Task: estimate the r2SCAN result for diffusion of the Pd_Ni-Vac_Ni complex in MnP-type nickel monosilicide (path: the lowest for long-range travel) (remark: a rival form or path lies close; not checked against measurements).
Answer: lowest eigenvalue of the saddle-point elastic dipole tensor relative to the orientation-averaged ground state (positive for lattice expansion) 1.6 eV, intermediate principal component of the activation elastic dipole, saddle point minus orientation-averaged ground state (positive if it expands the crystal) 5.5 eV and maximum eigenvalue of the elastic dipole difference P_saddle − ⟨Pgs⟩, with ⟨ ⟩ the average over orientations (positive = expansive) 8.2 eV

Task: estimate the RPBE result for diffusion of the P_Si-Vac_Si complex in CaF2-type cobalt disilicide (path: the lowest for long-range travel) (remark: not checked against measurements).
Answer: lowest eigenvalue of the saddle-point elastic dipole tensor relative to the orientation-averaged ground state (positive for lattice expansion) -3.3 eV, intermediate principal component of the activation elastic dipole, saddle point minus orientation-averaged ground state (positive if it expands the crystal) -0.9 eV and maximum eigenvalue of the elastic dipole difference P_saddle − ⟨Pgs⟩, with ⟨ ⟩ the average over orientations (positive = expansive) 15.1 eV

Q: What does PBEsol give for P migration by the interstitial mechanism in zinc-blende AlAs (space group F-43m) (path: the lowest for long-range travel, charge -1) (remark: not checked against measurements)?
A: The lowest eigenvalue of the saddle-point elastic dipole tensor relative to the orientation-averaged ground state (positive for lattice expansion) is -6.5 eV, the intermediate principal component of the activation elastic dipole, saddle point minus orientation-averaged ground state (positive if it expands the crystal) is -4.2 eV and the maximum eigenvalue of the elastic dipole difference P_saddle − ⟨Pgs⟩, with ⟨ ⟩ the average over orientations (positive = expansive) is 9.4 eV.

Task: estimate the r2SCAN result for F migration by the vacancy mechanism in rutile SnO2 (space group P42/mnm) (path: the lowest for long-range travel, on O's site, paired with a vacancy of O, charge +3) (remark: the pair may not be bound; a rival form or path lies close; not checked against measurements).
Answer: lowest eigenvalue of the saddle-point elastic dipole tensor relative to the orientation-averaged ground state (positive for lattice expansion) -4.7 eV, intermediate principal component of the activation elastic dipole, saddle point minus orientation-averaged ground state (positive if it expands the crystal) 0.3 eV and maximum eigenvalue of the elastic dipole difference P_saddle − ⟨Pgs⟩, with ⟨ ⟩ the average over orientations (positive = expansive) 3.3 eV

Task: estimate the r2SCAN result for diffusion of the Ga_Cu-Vac_Cu complex in fcc copper (path: the lowest for long-range travel) (remark: a rival form or path lies close; the same calculation in PBEsol missed its lab check).
Answer: lowest eigenvalue of the saddle-point elastic dipole tensor relative to the orientation-averaged ground state (positive for lattice expansion) -0.5 eV, intermediate principal component of the activation elastic dipole, saddle point minus orientation-averaged ground state (positive if it expands the crystal) 0.1 eV and maximum eigenvalue of the elastic dipole difference P_saddle − ⟨Pgs⟩, with ⟨ ⟩ the average over orientations (positive = expansive) 5.7 eV

Q: What does r2SCAN give for N migration by the vacancy mechanism in CuAu-I ordered InGaAs2 (space group P-4m2) (an ordered alloy, path: the lowest for long-range travel along one line, on As's site, paired with a vacancy of As, charge +1) (remark: a rival form or path lies close; not checked against measurements)?
A: The lowest eigenvalue of the saddle-point elastic dipole tensor relative to the orientation-averaged ground state (positive for lattice expansion) is -8.8 eV, the intermediate principal component of the activation elastic dipole, saddle point minus orientation-averaged ground state (positive if it expands the crystal) is 9.3 eV and the maximum eigenvalue of the elastic dipole difference P_saddle − ⟨Pgs⟩, with ⟨ ⟩ the average over orientations (positive = expansive) is 10.9 eV.

Task: estimate the r2SCAN result for Ru migration by the interstitial mechanism in rutile GeO2 (space group P42/mnm) (path: the lowest for long-range travel along one line, charge +2) (remark: a rival form or path lies close; not checked against measurements).
Answer: lowest eigenvalue of the saddle-point elastic dipole tensor relative to the orientation-averaged ground state (positive for lattice expansion) 0.2 eV, intermediate principal component of the activation elastic dipole, saddle point minus orientation-averaged ground state (positive if it expands the crystal) 10.4 eV and maximum eigenvalue of the elastic dipole difference P_saddle − ⟨Pgs⟩, with ⟨ ⟩ the average over orientations (positive = expansive) 17.7 eV

Q: What does r2SCAN give for B migration by the interstitial mechanism in zinc-blende GaAs (space group F-43m) (path: the lowest for long-range travel, charge -1) (remark: a rival form or path lies close; this method missed its lab check)?
A: The lowest eigenvalue of the saddle-point elastic dipole tensor relative to the orientation-averaged ground state (positive for lattice expansion) is -1.3 eV, the intermediate principal component of the activation elastic dipole, saddle point minus orientation-averaged ground state (positive if it expands the crystal) is 0.0 eV and the maximum eigenvalue of the elastic dipole difference P_saddle − ⟨Pgs⟩, with ⟨ ⟩ the average over orientations (positive = expansive) is 3.9 eV.

Task: estimate the r2SCAN result for diffusion of the Ta_Zr-Vac_Zr complex in rock-salt zirconium(III) nitride (space group Fm-3m) (path: the lowest for long-range travel) (remark: a rival form or path lies close; not checked against measurements).
Answer: lowest eigenvalue of the saddle-point elastic dipole tensor relative to the orientation-averaged ground state (positive for lattice expansion) 6.1 eV, intermediate principal component of the activation elastic dipole, saddle point minus orientation-averaged ground state (positive if it expands the crystal) 10.6 eV and maximum eigenvalue of the elastic dipole difference P_saddle − ⟨Pgs⟩, with ⟨ ⟩ the average over orientations (positive = expansive) 28.6 eV

Task: estimate the r2SCAN result for Pt migration by the interstitial mechanism in beta-Ga2O3 (space group C2/m) (path: the lowest for long-range travel along one line, charge +2) (remark: a rival form or path lies close; not checked against measurements).
Answer: lowest eigenvalue of the saddle-point elastic dipole tensor relative to the orientation-averaged ground state (positive for lattice expansion) -8.4 eV, intermediate principal component of the activation elastic dipole, saddle point minus orientation-averaged ground state (positive if it expands the crystal) 2.9 eV and maximum eigenvalue of the elastic dipole difference P_saddle − ⟨Pgs⟩, with ⟨ ⟩ the average over orientations (positive = expansive) 8.1 eV

Task: estimate the HSE06 result for diffusion of the N_O-Vac_O complex in polar orthorhombic hafnium(IV) oxide (space group Pca2_1) (path: the lowest for long-range travel along one line, charge +1) (remark: a rival form or path lies close; not checked against measurements).
Answer: lowest eigenvalue of the saddle-point elastic dipole tensor relative to the orientation-averaged ground state (positive for lattice expansion) -11.8 eV, intermediate principal component of the activation elastic dipole, saddle point minus orientation-averaged ground state (positive if it expands the crystal) 8.9 eV and maximum eigenvalue of the elastic dipole difference P_saddle − ⟨Pgs⟩, with ⟨ ⟩ the average over orientations (positive = expansive) 12.3 eV

Task: estimate the PBEsol result for diffusion of the Pd_Ir-Vac_Ir complex in face-centered cubic iridium (path: the lowest for long-range travel) (remark: this method missed its lab check).
Answer: lowest eigenvalue of the saddle-point elastic dipole tensor relative to the orientation-averaged ground state (positive for lattice expansion) -1.4 eV, intermediate principal component of the activation elastic dipole, saddle point minus orientation-averaged ground state (positive if it expands the crystal) 5.4 eV and maximum eigenvalue of the elastic dipole difference P_saddle − ⟨Pgs⟩, with ⟨ ⟩ the average over orientations (positive = expansive) 20.3 eV